DFT results

- amorphous InGaZnO4 generated with a cooling rate of 3 K/ps, In atom (bonded to 5 O; to 6 O without the defect; 2.51 Å from the defect) at an O vacancy (charge +2; the missing O was bonded to 1 In, 1 Ga and 2 Zn; nearest metals Zn at 2.2 Å, In at 2.5 Å, Ga at 2.7 Å, Zn at 3.0 Å and In at 3.5 Å): r2SCAN (remark: not checked against measurements; a learned potential made the glass; includes a lasting rearrangement of the glass; without the cell's charged background, about 0.2 eV higher per unit of positive charge; with the core hole its sign may differ) ΔEB(In 1s, initial state) with respect to the pristine-film In average 0.52 eV, initial-state In 1s core-level shift (CLS) from the same atom's binding energy in the pristine structure -0.02 eV
- amorphous oxide with a metal composition of In:Ga:Zn = 3:1:2, In atom (with a share of the trapped electrons; neighbours O at 2.22, 2.30, 2.31 and 2.42 Å; nearest metal Ga at 2.57 Å; 2.07 Å from the defect) at an O vacancy holding one H (charge -1; as H on metal; the missing O was bonded to 2 In, 1 Ga and 1 Zn; nearest metals Ga at 1.9 Å, Zn at 1.9 Å, In at 2.1 Å, In at 2.3 Å and In at 3.7 Å): r2SCAN (remark: not checked against measurements; a learned potential made the glass; metals trap two of the electrons, and in HSE06 such forms are almost never as stable as charge +1; without the cell's charged background, about 0.2 eV higher per unit of positive charge; with the core hole its sign may differ) ΔEB(In 1s, initial state) with respect to the pristine-film In average 0.62 eV, initial-state In 1s core-level shift (CLS) from the same atom's binding energy in the pristine structure -0.26 eV
- amorphous oxide with a metal composition of In:Ga:Zn = 5:1:3, In atom (bonded to 5 O; to 6 O without the defect; 2.70 Å from the defect) at interstitial H (charge -1; as a hydroxyl; nearest metals In at 2.5 Å, In at 2.6 Å, In at 2.6 Å, In at 2.7 Å and Zn at 3.4 Å): r2SCAN (remark: not checked against measurements; a learned potential made the glass; it may ionize in a larger cell; metals trap two of the electrons, and in HSE06 such forms are almost never as stable as charge +1; includes a lasting rearrangement of the glass; without the cell's charged background, about 0.2 eV higher per unit of positive charge; with the core hole its sign may differ) ΔEB(In 1s, initial state) with respect to the pristine-film In average 0.20 eV, initial-state In 1s core-level shift (CLS) from the same atom's binding energy in the pristine structure 0.36 eV
- amorphous oxide with a metal composition of In:Ga:Zn = 2:1:1, In atom (with a share of the trapped electrons; neighbours O at 2.10, 2.17, 2.24 and 2.35 Å; nearest metal In at 2.91 Å; 3.29 Å from the defect) at interstitial H (charge -1; as a hydroxyl; nearest metals Zn at 2.4 Å, Ga at 2.9 Å, In at 2.9 Å, In at 2.9 Å and In at 3.0 Å): r2SCAN (remark: not checked against measurements; a learned potential made the glass; it may ionize in a larger cell; metals trap two of the electrons, and in HSE06 such forms are almost never as stable as charge +1; without the cell's charged background, about 0.2 eV higher per unit of positive charge; with the core hole its sign may differ) ΔEB(In 1s, initial state) with respect to the pristine-film In average -0.01 eV, initial-state In 1s core-level shift (CLS) from the same atom's binding energy in the pristine structure 0.42 eV